According to PBEsol on HSE06 geometries, a substitutional Sc impurity (Sc_C) in diamond (C) (charge 0, spin 1/2, about Cs symmetry, nucleus: C with 4 C at 1.51 to 1.55 Å, 2.2 Å from the atom with the most spin, mean of 2 alike) has an isotropic ¹³C hyperfine coupling constant of 9.82 MHz, a dipolar ¹³C hyperfine coupling constant T (A∥ = a_iso + 2T) of 2.06 MHz and a spin density integrated over the atom's Voronoi cell of 0.015 electrons.

According to HSE06, Au on Si's site in 3C-SiC (space group F-43m) (3C polytype, charge +1, spin 1, about C1 symmetry, nucleus: C with 3 Si at 1.86 to 1.89 Å and 1 Au at 2.11 Å, 3.46 Å from the atom with the most spin) (remark: the ground state is unsure) has an isotropic ¹³C hyperfine coupling constant of 15.7 MHz, a dipolar ¹³C hyperfine coupling constant T (A∥ = a_iso + 2T) of 15.1 MHz, a spin density integrated over the atom's Voronoi cell of 0.342 electrons, an integrated s spin density inside the atomic PAW sphere of 0.010 electrons and a p-projected spin magnetization within the atom's PAW sphere of 0.183 electrons.